With DFT (r2SCAN), we obtain for rhombohedral SnMgO₂ (space group No. 160) (constrained to the MgZnO₂ lattice) a density of states within about 0.2 eV of the Fermi level of 0.149 states/eV per atom.